With RPBE on rescaled PBEsol geometries, we obtain for a (112)-oriented cubic titanium mononitride surface (#225) (miscut from nitrogen-terminated (111), not reconstructed, energetically preferred edge in PBEsol at the middle of the chemical potential range, most undercoordinated atom N with 3 neighbors, 0.33 N atoms per period short of the bulk-plus-terrace count) (remark: not checked against measurements) an E_vac − EF of 5.14 eV. Experiment gives TiN (Fm-3m) a work function of 3.74 eV.
Calculations on the (011) surface of Rh2Si (Pnma) (outer planes as cut: Si2/Rh2/Rh2/Rh2 at depths of 0.0/0.1/1.1/1.4 Å, axes: 5.5 × 3.9 × 7.4 Å) with r²SCAN+rVV10//rev-vdW-DF2 (remark: not checked against measurements) yield an E_vac − EF of 4.78 eV.
With RPBE, we obtain for the copper (111) surface with a quarter of its top-layer atoms replaced by manganese (remark: the added element's arrangement is assumed) an E_vac − EF of 4.46 eV.
Calculations on a (30-34)-oriented hexagonal ruthenium metal surface (#194) (vicinal surface without reconstruction, (10-11) terraces ending in two closely spaced planes, edge termination most favoured by PBEsol, whose most undercoordinated atom is 7-coordinate Ru) with r²SCAN+rVV10 on rescaled PBEsol geometries (remark: not checked against measurements) yield an E_vac − EF of 4.88 eV. In the lab, Ru (hcp, P63/mmc) shows a work function of 4.52 eV (photoelectric).
With RPBE//rev-vdW-DF2, we obtain for a (10-10)-oriented hexagonal pentatitanium trisilicide surface (#193) (outer planes as cut: Ti2/Si2/Si2/Ti2 at depths of 0.0/0.4/1.8/2.1 Å) (remark: not checked against measurements) an E_vac − EF of 3.68 eV. Experiment gives Ti5Si3 (P63/mcm) a work function of 3.71 eV.
With RPBE//rev-vdW-DF2, we obtain for the (100) surface of TiSi (Pnma) (outer planes as cut: Si/Ti/Ti/Si at depths of 0.0/0.9/1.8/2.7 Å, axes: 6.5 × 3.6 × 5.0 Å) (remark: not checked against measurements) an E_vac − EF of 4.63 eV.
With optB88-vdW//rev-vdW-DF2, we obtain for a (101)-oriented orthorhombic dinickel silicide surface (#62) (outer planes as cut: Ni/Ni/Ni/Si at depths of 0.0/0.3/0.4/0.7 Å, axes: 5.0 × 3.7 × 7.0 Å) (remark: not checked against measurements) an E_vac − EF of 5.00 eV. When Ni2Si (Pnma) is measured, the work function is 4.79 eV (polycrystal).
Calculations on a (112)-oriented tetragonal diplatinum silicide surface (#139) (axes: 4.0 × 4.0 × 6.0 Å) with optB88-vdW//rev-vdW-DF2 (remark: not checked against measurements) yield an E_vac − EF of 5.46 eV. Experiment gives Pt2Si (I4/mmm) a work function of 5.6 eV (approximate mid-value of reported values).
With RPBE on rescaled PBEsol geometries, we obtain for a (110)-oriented nickel disilicide surface (fluorite structure, unreconstructed, terrace ending in a whole Si-Ni-Si layer, vicinal to (111), second lowest-energy edge termination in PBEsol at midway chemical potentials, whose least coordinated atom is Ni with 4 neighbours, with 1 fewer Si atom per period than the crystal and its terraces would have) (remark: not checked against measurements) an E_vac − EF of 4.45 eV.
Calculations on a (331)-oriented cubic rhodium metal surface (#225) (off-cut from (111), not reconstructed) with PBEsol (remark: not checked against measurements) yield an E_vac − EF of 4.87 eV. In experiments on Rh (Fm-3m), the work function is 4.65 eV (mean of literature values, surface cleanliness less certain).
With RPBE, we obtain for one layer of pseudomorphic Nb on Mo(110) (remark: the added element's arrangement is assumed) an E_vac − EF of 4.41 eV.
Calculations on the (223) surface of Al3Sc (L12 structure, unreconstructed, vicinal to (111), second lowest-energy edge termination in PBEsol at midway chemical potentials, whose least coordinated atom is Al with 7 neighbours, with 0.33 fewer Sc atoms per period than the crystal and its terraces would have) with RPBE on rescaled PBEsol geometries (remark: not checked against measurements) yield an E_vac − EF of 4.05 eV.